Calculated properties

r²SCAN gives Cs2PaW3O12 in R-3m an interband ε2 (0.5 eV) of 0.31, an interband ε2 (0.75 eV) of 0.12, an interband ε2 (1 eV) of 0.17, an interband ε2 (1.25 eV) of 0.19, an interband ε2 (1.5 eV) of 0.19 and an interband ε2 (2 eV) of 0.07.